Simulation summary

barium silver selenide BaAg2Se2 (Pnma, no. 62), (0 1 0) surface
functional: r²SCAN+rVV10
ionization potential: 4.74 eV

ScSbO4 (I-4m2, no. 119), (1 0 0) surface
functional: r²SCAN
ionization potential: 6.96 eV

Sb2O(SeO3)2 (Imm2), (100) surface
functional: r²SCAN+rVV10
ionization potential: 5.54 eV

HgBeSe2 (I-42d), (102) surface
functional: r²SCAN+rVV10
ionization potential: 5.94 eV

Cs5SiBiAs2 (P21/m, no. 11), (1 0 1) surface
functional: r²SCAN
ionization potential: 1.71 eV

rubidium copper selenide RbCuSe (P63/mmc, no. 194), (11-24) surface
functional: r²SCAN+rVV10
ionization potential: 3.00 eV

Cs4KSiBiAs2 (P21/m, no. 11), (0 0 1) surface
functional: r²SCAN
ionization potential: 1.95 eV

ZnAlON (I41md, no. 109), (1 0 0) surface
functional: r²SCAN
ionization potential: 4.49 eV

Fr2Si4O9 (P-1, no. 2), (0 1 1) surface
functional: r²SCAN
ionization potential: 4.43 eV

silver gold iridium sulfide Ag2AuIrS4 (Pbam, no. 55), (1 0 0) surface
functional: r²SCAN
ionization potential: 5.37 eV

cesium platinum sulfide Cs4Pt3S5 (R-3c, no. 167), (0001) surface
functional: r²SCAN
ionization potential: 2.80 eV

PtGeSe (Pca21, no. 29), (0 1 0) surface
functional: r²SCAN+rVV10
ionization potential: 5.64 eV

Li10Au3Zn4GaAl2As10 (C2, no. 5), (1 0 1) surface
functional: r²SCAN
ionization potential: 4.15 eV

strontium cerium oxide Sr2CeO4 (Pbca, no. 61), (0 0 1) surface
functional: r²SCAN
ionization potential: 4.13 eV

Sr2AlNbO6 (Fm-3m), (311) surface
functional: r²SCAN
ionization potential: 5.16 eV

thallium bismuth gold telluride TlBi2AuTe4 (R-3m, no. 166), (0001) surface
functional: r²SCAN+rVV10
ionization potential: 5.17 eV

InBP2 (I-42d), (102) surface
functional: r²SCAN+rVV10
ionization potential: 5.45 eV

(SF3)(BF4) (P21/m, no. 11), (0 0 1) surface
functional: r²SCAN+rVV10
ionization potential: 9.12 eV

HfSnGeS4 (Pnma), (001) surface
functional: r²SCAN+rVV10
ionization potential: 4.69 eV

chalcopyrite ZnGeSb2 (I-42d), (110) surface
functional: r²SCAN
ionization potential: 4.74 eV

Rb2GeBr6 (Fm-3m, no. 225), (1 1 1) surface
functional: r²SCAN+rVV10
ionization potential: 6.33 eV

BaAg2SiTe4 (I-42m, no. 121), (1 0 0) surface
functional: r²SCAN+rVV10
ionization potential: 4.84 eV

Ba4AgHgGeAs (P4/mmm, no. 123), (1 0 1) surface
functional: r²SCAN+rVV10
ionization potential: 2.66 eV

Li3TaTe4 (P-43m), (100) surface
functional: r²SCAN+rVV10
ionization potential: 4.59 eV

CuAu-type In0.5Ga0.5P, (1 1 2) surface
functional: r²SCAN
ionization potential: 5.46 eV

sodium lithium beryllium fluoride NaLiBeF4 (Pnma, no. 62), (0 1 0) surface
functional: r²SCAN
ionization potential: 7.06 eV

orthorhombic MgSiN2, (1 0 0) surface
functional: r²SCAN+rVV10
ionization potential: 4.95 eV

magnesium aluminum oxide Mg2Al2O5 (P-3m1, no. 164), (0001) surface
functional: r²SCAN
ionization potential: 5.16 eV

K2NaAgAl4S8 (P212121, no. 19), (0 0 1) surface
functional: r²SCAN+rVV10
ionization potential: 5.09 eV

Ag3Ge2Si3P6 (I-43m), (110) surface
functional: r²SCAN+rVV10
ionization potential: 5.29 eV

titanium tantalum oxide Ti2Ta2O9 (I41/amd, no. 141), (1 0 3) surface
functional: r²SCAN
ionization potential: 7.24 eV

praseodymium iron oxide PrFeO4 (Cmc21, no. 36), (1 3 0) surface
functional: r²SCAN
remark: 4f levels left out
ionization potential: 5.61 eV